* amorphous In71Ga29 oxide: r2SCAN+rVV10 (remark: a learned potential made the glass) electronic contribution to the dielectric constant 4.20, static dielectric constant (electronic + ionic) 14.5